We ran r2SCAN on Heusler Co2MnTi (#225) (remark: doubtful) and found that its mass density is 7.325 g cm⁻³, its avg. NN distance rNN is 2.533 Å, its lattice parameter a is 5.849 Å and its ⟨dNN⟩ (Ti site, 8-fold coordination) is 2.533 Å.